We ran r2SCAN with HSE06 band edges on the copper interstitial in paratellurite (TeO₂) (with the pure elements as reservoirs) (remark: a lower state may be missing; not checked against measurements) and found that its energy of defect formation with the Fermi level at the gap centre is 1.24 eV and its energetically most favorable charge state, Fermi level halfway between VBM and CBM is 1 e. We ran RPBE ΔSCF on r2SCAN+rVV10 geometries on an F atom (in C4F4; bonded to C; one of 2 alike) of reacted hexafluorobutadiene (split into C4F4 (on Mo) and 2 × F (on Mo)) on clean Mo(110) (coverage 0.89 per nm²) (remark: its lab check passed, but had no case like this; other products may be lower) and found that its F 1s core-electron binding energy (CEBE) from E_F on a scale anchored to one measured line is 686.06 eV.